Simulation summary

r2SCAN+rVV10 predicts that YPSe₂S₂ in P1̄ has an electrons per atom (filled shells, Y 4d) of 1.7, an electrons per atom (filled shells, P 3p) of 2.9, an electrons per atom (filled shells, Se 4p) of 4.4, a band centre from the valence band top (filled shells, Se 4p) of -1.89 eV, an electrons per atom (filled shells, S 3p) of 4.6 and a band centre from the valence band top (filled shells, S 3p) of -2.67 eV. DFT (r2SCAN) predicts that CaAgAlF6 in P-31c has an electrons per atom (filled shells, Ag 4d) of 10, a band centre from the valence band top (filled shells, Ag 4d) of -0.56 eV, an electrons per atom (filled shells, Al 3p) of 0.5, a band centre from the valence band top (filled shells, Al 3p) of -5.29 eV, an electrons per atom (filled shells, F 2p) of 5.7 and a band centre from the valence band top (filled shells, F 2p) of -4.03 eV. r2SCAN+rVV10 gives RbAc₂AlS₅ in I4/mcm an electrons per atom (filled shells, Rb 4p) of 6.0, a band centre from the valence band top (filled shells, Rb 4p) of -10.05 eV, an electrons per atom (filled shells, Al 3p) of 1.7, an electrons per atom (filled shells, Ac 6d) of 1.8, an electrons per atom (filled shells, Ac 5f) of 0.5 and a band centre from the valence band top (filled shells, Ac 5f) of -2.69 eV. DFT (r2SCAN) predicts that Lu₂Au₂In in P4/mbm has an electrons per atom (filled shells, In 5s) of 1.2, a band centre from the Fermi level (filled shells, In 5s) of -5.70 eV, an electrons per atom (filled shells, In 5p) of 2.4 and a band centre from the Fermi level (filled shells, In 5p) of -2.57 eV. DFT (r2SCAN) predicts that Zr₆FeSe₂ in Pnnm has an electrons per atom (filled shells, Zr 4d) of 3.1, a band centre from the Fermi level (filled shells, Zr 4d) of -1.74 eV, an electrons per atom (filled shells, Fe 3d) of 6.7, a band centre from the Fermi level (filled shells, Fe 3d) of -2.31 eV, an electrons per atom (filled shells, Se 4p) of 4.4 and a band centre from the Fermi level (filled shells, Se 4p) of -5.31 eV. r2SCAN+rVV10 predicts that BiScS₂ in P1 has an electrons per atom (filled shells, Bi 6s) of 1.9, a band centre from the valence band top (filled shells, Bi 6s) of -10.96 eV, an electrons per atom (filled shells, Bi 6p) of 2.7, an electrons per atom (filled shells, Sc 3d) of 1.6, an electrons per atom (filled shells, S 3p) of 4.8 and a band centre from the valence band top (filled shells, S 3p) of -3.45 eV. DFT (r2SCAN) gives SmIr₄B₄ in P4₂/n an electrons per atom (filled shells, Sm 5d) of 2.0, a band centre from the Fermi level (filled shells, Sm 5d) of -3.44 eV, an electrons per atom (filled shells, Ir 5d) of 7.8, a band centre from the Fermi level (filled shells, Ir 5d) of -4.08 eV, an electrons per atom (filled shells, B 2p) of 2.5 and a band centre from the Fermi level (filled shells, B 2p) of -5.38 eV. DFT (r2SCAN) predicts that UNH in R-3m has an electrons per atom (filled shells, U 6d) of 1.9, a band centre from the Fermi level (filled shells, U 6d) of -4.34 eV, an electrons per atom (filled shells, U 5f) of 2.8, a band centre from the Fermi level (filled shells, U 5f) of -1.33 eV, an electrons per atom (filled shells, N 2p) of 3.7 and a band centre from the Fermi level (filled shells, N 2p) of -3.86 eV.